DFT results

We ran r²SCAN+rVV10 on a Cs3InBiAs(010) slab (Ima2, No. 46) and found that its surface energy is 0.2 J/m².
We ran r2SCAN on the (102) surface of Mo8B3 (P4) and found that its surface energy is 3.0 J/m².
We ran r2SCAN on BaPd4Sb4 (I4/m, No. 87) and found that its highest vibration at Γ, without the longitudinal shift is 173 cm⁻¹, its lowest optical vibration is 53 cm⁻¹ and its frequency of Ba in step with its own copies is 84 cm⁻¹.
When KLiZnSbP (P4/nmm) is calculated with r²SCAN, from the optical spectrum, the plasma energy of the free electrons is 5.06 eV.
We ran HSE06 on ZnO (P63mc) and found that its calculated band gap is 2.5 eV. As measured, ZnO (phase not stated) has a band gap of 3.2 eV (probably optical gap).
When Na6Cu3ZrTi2O12 (C2/m) is calculated with r2SCAN, the net magnetic moment is 0.0 μB per atom.
When HfZrN2 (P63/mmc) is calculated with r2SCAN, the net magnetic moment is 0.0 μB per atom.
When the (331) surface of LiNi2Si (Fm-3m) (no spin) is calculated with r2SCAN, the surface energy is 1.5 J/m².